Calculated properties

tetragonal MoP (molybdenum phosphide) (I4_1md) by GGA-PBE -> density of states within about 0.2 eV of the Fermi energy 0.591 states/eV per atom, ⟨vF⟩ 4.070 10⁵ m/s
FePtPdNi (R3m), +2% biaxial strain in the (10-10) plane by GGA-PBEsol -> density of states within about 0.2 eV of the Fermi energy 1.019 states/eV per atom, ⟨vF⟩ 3.443 10⁵ m/s, spin polarization ratio near the Fermi energy -49.74 %, highest spin moment of any atom 2.857 μB, E_strain 11.57 meV atom⁻¹, ⟨σ∥⟩ (tension positive) 6.893 GPa
tetragonal NiAlLa2O6 (P4/mmm), -0.5% (001) biaxial strain by GGA-PBEsol -> density of states within about 0.2 eV of the Fermi energy 0.100 states/eV per atom, spin polarization ratio near the Fermi energy 0.62 %, E_strain 0.835 meV atom⁻¹, ⟨σ∥⟩ (tension positive) -2.205 GPa
beta-brass (ZnCu) (Pm-3m) by r²SCAN -> density of states within about 0.2 eV of the Fermi energy 0.236 states/eV per atom, ⟨vF⟩ 14.06 10⁵ m/s
hexagonal Ag2Ba2CSe (P-6m2), under 0.5 GPa by RPBE (remark: doubtful) -> density of states within about 0.2 eV of the Fermi energy 0.083 states/eV per atom
tetragonal NbCrN2 (P4/mmm), ε_[001] = +1.6%, uniaxial by GGA-PBE -> density of states within about 0.2 eV of the Fermi energy 0.459 states/eV per atom, ⟨vF⟩ 5.953 10⁵ m/s, spin polarization ratio near the Fermi energy 0.77 %, highest spin moment of any atom 2.326 μB
orthorhombic TaSi (Cmmm), fixed ZrSi cell by LAK -> density of states within about 0.2 eV of the Fermi energy 0.466 states/eV per atom, ⟨vF⟩ 8.067 10⁵ m/s
monoclinic GaAgSeTe (Cm), -2.4% strain along [001], no Poisson relaxation by r²SCAN+rVV10 -> density of states within about 0.2 eV of the Fermi energy 0.350 states/eV per atom, ⟨vF⟩ 6.865 10⁵ m/s
monoclinic ordered TiVSi1.5Ge0.5 (Pm) by r²SCAN -> density of states within about 0.2 eV of the Fermi energy 0.637 states/eV per atom
hexagonal NbTa2N3 (P-6m2), +1.6% strain along [1-100], no Poisson relaxation by GGA-PBE -> density of states within about 0.2 eV of the Fermi energy 0.054 states/eV per atom, E_strain 5.174 meV atom⁻¹, applied uniaxial stress (σ > 0 for tension) 9.370 GPa
tetragonal MoN (molybdenum mononitride) (I4/mmm) by PBE+D3(BJ) -> density of states within about 0.2 eV of the Fermi energy 0.458 states/eV per atom, ⟨vF⟩ 4.835 10⁵ m/s, energy relative to the P63mc phase 321.9 meV atom⁻¹
cubic HgNi3C (Pm-3m) by revPBE -> density of states within about 0.2 eV of the Fermi energy 0.811 states/eV per atom